{"formula": "4H-SiC", "sg": "P63mc", "case": "Pd on Si's site, 4H polytype, charge -1, spin 3/2, on the hexagonal site of Si, about C3v symmetry, nucleus: C with 4 Si at 1.88 to 1.89 Å, 4.77 Å from the atom with the most spin, mean of 3 alike", "xc": "hybrid DFT (HSE06)", "A_iso(¹³C) [MHz]": 5.35, "¹³C anisotropic hyperfine parameter b (A∥ = a + 2b) [MHz]": 0.94, "Voronoi spin population of the atom [electrons]": 0.025, "site-projected net spin of s character (PAW sphere) [electrons]": 0.003, "p contribution to the site's PAW-sphere spin magnetisation [electrons]": 0.013}